Simulation summary

| Crystal | Space group | Method | Volume per atom [Å3/atom] |
|---|---|---|---|
| monoclinic Ca5MgS6 | C2/m | r²SCAN+D4 | 22.0 |